formula & space group & functional & remark & alloy formation enthalpy from the Pm parent compounds ZrNbSn$_{2}$Te$_{8}$ and ZrNbSn$_{2}$Se$_{8}$ [meV atom⁻¹] \\
\hline
ZrNbSn$_{2}$Te$_{7}$Se & Pm & BEEF-vdW & doubtful: it includes the strain energy of another functional's geometry & -13.94 \\